Computed values

We ran PBE0-D3(BJ)/SMD//B3LYP-D4 on aqueous-phase Si–O bond scission in the SiO2 cluster model Si(OSiH3)3-OSiH3 by HO2⁻ without O–O cleavage in the anion (plus 3 explicit H2O, etchant conc. 1 M, proceeding associatively) (remark: this method missed its lab check) and found that its Gibbs free energy barrier at 25 °C (largest rise from the reactants or any preceding minimum) is 60.0 kJ mol⁻¹ and its base-10 logarithm of the per-bond Eyring rate in s⁻¹ at 25 °C and an etchant concentration of 1 mol L⁻¹ is 2.3.